Sc2ZrTaN5 (space group Cmcm) was studied in r²SCAN, where its theoretical density equals 6.92 g/cm3, its E<sub>hull</sub> (compound itself excluded from the hull) equals 36 meV atom⁻¹ and its cohesive energy per atom equals 6.86 eV atom⁻¹.
Within r²SCAN, orthorhombic GeNa<sub>2</sub>S<sub>3</sub> (space group Cmc2<sub>1</sub>, No. 36) is found to have a theoretical density of 2.38 g/cm3, an E<sub>hull</sub> (compound itself excluded from the hull) of 24 meV atom⁻¹ and a cohesive energy per atom of 3.46 eV atom⁻¹. When GeNa2S3 (monoclinic, P21/c) is measured, the density is 2.6 g/cm³ (calculated from lattice parameters, X-ray).
Within r2SCAN+rVV10, YCF7 (space group P21/c) is found to have a theoretical density of 3.82 g/cm3, an E<sub>hull</sub> (compound itself excluded from the hull) of 45 meV atom⁻¹ and a cohesive energy per atom of 5.13 eV atom⁻¹.
LaBiSbO6 (space group P21/c) was studied in r2SCAN+rVV10, where its theoretical density equals 7.08 g/cm3, its E<sub>hull</sub> (compound itself excluded from the hull) equals 32 meV atom⁻¹ and its cohesive energy per atom equals 5.08 eV atom⁻¹.
Cu4AuPO4 (space group I-4) was studied in r2SCAN+rVV10, where its theoretical density equals 6.92 g/cm3, its E<sub>hull</sub> (compound itself excluded from the hull) equals 256 meV atom⁻¹ and its cohesive energy per atom equals 4.40 eV atom⁻¹.
Within r²SCAN, monoclinic H<sub>3</sub>LiMg (space group C2/m, No. 12) is found to have a theoretical density of 1.12 g/cm3, an E<sub>hull</sub> (compound itself excluded from the hull) of 34 meV atom⁻¹ and a cohesive energy per atom of 2.37 eV atom⁻¹.
Within r²SCAN, Li2Fe3N3 (space group Cm) is found to have a theoretical density of 4.68 g/cm3, an E<sub>hull</sub> (compound itself excluded from the hull) of 157 meV atom⁻¹, a cohesive energy per atom of 4.13 eV atom⁻¹ and a D(E<sub>F</sub>) of 0.28 per eV per atom.
LuCr2Mo5O12 (space group R3) was studied in r2SCAN+U, where its theoretical density equals 6.80 g/cm3.
orthorhombic SiSn<sub>2</sub> (space group C222<sub>1</sub>, No. 20) was studied in r²SCAN, where its theoretical density equals 4.60 g/cm3, its E<sub>hull</sub> (compound itself excluded from the hull) equals 150 meV atom⁻¹ and its cohesive energy per atom equals 3.55 eV atom⁻¹.
rhombohedral CoNbPb<sub>8</sub>Pd<sub>8</sub>Zr<sub>7</sub> (space group R3m, No. 160) was studied in r²SCAN, where its theoretical density equals 10.23 g/cm3, its cohesive energy per atom equals 4.74 eV atom⁻¹ and its D(E<sub>F</sub>) equals 0.298 per eV per atom.
Rb3K11(Se3)(PO4)4 (space group P1) was studied in r²SCAN, where its theoretical density equals 2.91 g/cm3, its E<sub>hull</sub> (compound itself excluded from the hull) equals 42 meV atom⁻¹ and its cohesive energy per atom equals 4.26 eV atom⁻¹.
orthorhombic Ge<sub>3</sub>Ir<sub>5</sub>Sr (space group Pnma, No. 62) was studied in r²SCAN, where its theoretical density equals 14.20 g/cm3, its E<sub>hull</sub> (compound itself excluded from the hull) equals 52 meV atom⁻¹, its cohesive energy per atom equals 5.87 eV atom⁻¹ and its D(E<sub>F</sub>) equals 0.28 per eV per atom.
rhombohedral C<sub>5</sub>HfMo<sub>4</sub> (space group R-3m, No. 166) was studied in r²SCAN, where its theoretical density equals 9.71 g/cm3, its E<sub>hull</sub> (compound itself excluded from the hull) equals 42 meV atom⁻¹, its cohesive energy per atom equals 7.00 eV atom⁻¹ and its D(E<sub>F</sub>) equals 0.20 per eV per atom.
hexagonal Cl<sub>2</sub>GdLi (space group P6<sub>3</sub>/mmc, No. 194) was studied in r²SCAN, where its theoretical density equals 4.85 g/cm3, its E<sub>hull</sub> (compound itself excluded from the hull) equals 137 meV atom⁻¹ and its cohesive energy per atom equals 3.84 eV atom⁻¹.
Within r²SCAN, zinc-blende beryllium sulphide (space group F-43m, No. 216) is found to have a theoretical density of 2.36 g/cm3 and a cohesive energy per atom of 4.60 eV atom⁻¹. As measured, BeS (F-43m) has a density of 2.36 g/cm³ (cubic, 298 K) and a cohesive energy of 824 kJ/mol (heats of formation).
monoclinic S<sub>5</sub>Sc<sub>2</sub> (space group C2, No. 5) was studied in r2SCAN+rVV10, where its theoretical density equals 3.04 g/cm3, its E<sub>hull</sub> (compound itself excluded from the hull) equals 192 meV atom⁻¹ and its cohesive energy per atom equals 4.79 eV atom⁻¹.
Zr2(BO4)(PO4) (space group I-4) was studied in r²SCAN, where its theoretical density equals 5.29 g/cm3, its E<sub>hull</sub> (compound itself excluded from the hull) equals 168 meV atom⁻¹ and its cohesive energy per atom equals 6.62 eV atom⁻¹.
HgMnF4 (space group I41md) was studied in r2SCAN+U, where its theoretical density equals 6.21 g/cm3 and its E<sub>hull</sub> (compound itself excluded from the hull) equals 46 meV atom⁻¹.
rhombohedral CoO<sub>3</sub>Tc (space group R-3, No. 148) was studied in r²SCAN, where its theoretical density equals 6.48 g/cm3 and its cohesive energy per atom equals 5.33 eV atom⁻¹.
Within r2SCAN+U, In2CrO3 (space group P1) is found to have a theoretical density of 6.61 g/cm3, an E<sub>hull</sub> (compound itself excluded from the hull) of 74 meV atom⁻¹ and a D(E<sub>F</sub>) of 0.06 per eV per atom.
Within r2SCAN+rVV10, monoclinic CuLaO<sub>5</sub>Sb<sub>2</sub> (space group P2<sub>1</sub>, No. 4) (no spin) is found to have a theoretical density of 6.38 g/cm3 and a cohesive energy per atom of 5.09 eV atom⁻¹.
Within r²SCAN, tetragonal Ag<sub>2</sub>MgS<sub>4</sub>Si (space group I-42m, No. 121) is found to have a theoretical density of 3.79 g/cm3, an E<sub>hull</sub> (compound itself excluded from the hull) of 29 meV atom⁻¹ and a cohesive energy per atom of 3.75 eV atom⁻¹.
Within r2SCAN+rVV10, orthorhombic silicon ditelluride (space group Cmmm, No. 65) (no spin) is found to have a theoretical density of 4.80 g/cm3, a cohesive energy per atom of 3.31 eV atom⁻¹ and a D(E<sub>F</sub>) of 0.111 per eV per atom. When SiTe2 (phase not stated) is measured, the density is 4.39 g/cm³.
orthorhombic AlCu<sub>3</sub>P<sub>2</sub> (space group Pmm2, No. 25) was studied in r2SCAN+rVV10, where its theoretical density equals 5.07 g/cm3, its E<sub>hull</sub> (compound itself excluded from the hull) equals 25 meV atom⁻¹, its cohesive energy per atom equals 4.15 eV atom⁻¹ and its D(E<sub>F</sub>) equals 0.25 per eV per atom.